Computed values

| Crystal | Space group | System | Functional | Remark | Mean outward relaxation of the nearest neighbours around the defect [Å] | Displacement d_max of the most displaced host atom [Å] |
|---|---|---|---|---|---|---|
| monoclinic ordered PtS₁.₅Se₀.₅ | No. 6 | neutral vacancy on the Pt sublattice (next to 5 S and 1 Se), 24-atom supercell | r²SCAN+D3(BJ) | doubtful: the cell, or its vacuum, may be too small for this result | 0.038 | 0.541 |